{"compound": "cesium titanium telluride (CsTiTe2)", "space_group": "C2/c, monoclinic", "system": "(001) facet, 11.8 Å film", "method": "DFT-PBEsol", "highest spin moment of any atom [μB]": 0.897}
{"compound": "Cs2MnCl4Br2", "space_group": "I4/mmm, tetragonal", "method": "WC", "highest spin moment of any atom [μB]": 2.820}
{"compound": "potassium sodium iridium chloride (K2NaIrCl6)", "space_group": "I4/m, tetragonal", "system": "neutral interstitial H atom (H_i), 30-atom cell", "method": "DFT (r2SCAN)", "remark": "doubtful: two programs disagree under PBEsol", "highest spin moment of any atom [μB]": 0.602}
{"compound": "lithium radium iron fluoride (LiRaFeF6)", "space_group": "P312, trigonal", "system": "(11-20) facet, 10.6 Å film", "method": "HISS", "highest spin moment of any atom [μB]": 4.312}
{"compound": "PdCrO4", "space_group": "I41md", "system": "(110) surface, 6.7 Å film", "method": "r²SCAN+rVV10", "highest spin moment of any atom [μB]": 1.699}
{"compound": "tin titanium oxide (Sn2TiO4)", "space_group": "P42/mbc, tetragonal", "system": "As dopant on a Sn site (As_Sn), 1 in 8", "method": "DFT-PBEsol", "highest spin moment of any atom [μB]": 0.234}
{"compound": "HNiOCl", "space_group": "R3m", "system": "(010) surface, 9.7 Å film", "method": "HISS", "remark": "doubtful: the result may have an error that comes from the set-up or the analysis", "highest spin moment of any atom [μB]": 1.737}
{"compound": "ordered Hf0.5Ti0.5Au5Zn4", "space_group": "I4/mmm, tetragonal", "method": "DFT-PBEsol", "remark": "doubtful: two programs disagree under PBEsol", "highest spin moment of any atom [μB]": 0.749}